Simulation summary

La5Ir3In2 in I213 by r2SCAN => mean Bader atomic volume of lanthanum 24.1 Å³, mean Bader atomic volume of iridium 31.0 Å³, mean Bader atomic volume of indium 26.2 Å³
monoclinic BaPd₂Se₄ in P2₁/m by r2SCAN+rVV10 => mean Bader atomic volume of barium 27.4 Å³, mean Bader atomic volume of palladium 20.6 Å³, mean Bader atomic volume of selenium 26.6 Å³